Simulation summary

With r2SCAN meta-GGA, we obtain for GdYb3V4O16 (space group C222) a net magnetic moment μ of 0.42 Bohr magnetons per atom.

Calculations on LaSc$_2$Co (space group P4/mmm) with r2SCAN meta-GGA yield a net magnetic moment μ of 0.07 Bohr magnetons per atom.

With r2SCAN meta-GGA, we obtain for BaEu$_2$Ti$_2$O$_7$ (space group I4/mmm) a net magnetic moment μ of 0.00 Bohr magnetons per atom.

With r²SCAN+U, we obtain for AgCuVO$_4$ (space group I$\bar{4}$) a net magnetic moment μ of 0.00 Bohr magnetons per atom.